Simulation summary

Q: What does PBE give for Cu3GaN (Pm-3m) (at 10 GPa)?
A: The volume is 11.8 Å³/atom.

Task: estimate the PBEsol result for Na<sub>2</sub>GaAlO<sub>4</sub> (C2/m, no. 12).
Answer: static dielectric constant 9.5

Q: What does PBE give for rock-salt titanium mononitride?
A: The elastic constant C44 is 162.3 GPa, the Poisson's ratio (Hill average) is 0.229, the longitudinal speed of sound in a polycrystal is 9.862 km/s, the transverse speed of sound in a polycrystal is 5.850 km/s and the elastic Debye temperature is 907.3 K.
Experimentally, it has a C44 of 163 GPa (cubic), a Poisson's ratio of 0.19 (cubic), a longitudinal speed of sound of 9.4 km/s (Brillouin scattering), a transverse speed of sound of 5.72 km/s (Brillouin scattering) and a Debye temperature of 636 K (B1, calorimetric, computed per mole of metal atoms only, low-temperature specific heat).

Q: What does PBEsol give for Ge<sub>2</sub>Si<sub>3</sub> (R3m, no. 160)?
A: The electron effective mass is 0.28 m_e.